Simulation summary

Within PBEsol, Au6InAl (P4/mmm) (on the lattice of Pt6InAl) is found to have a lowest optical phonon at the zone centre (negative if imaginary) of 66.70 cm⁻¹.

Within PET-MAD-S 1.6 (machine-learned potential), CuPd2La2 (C2/m, monoclinic) is found to have a formation energy of -0.67 eV per atom.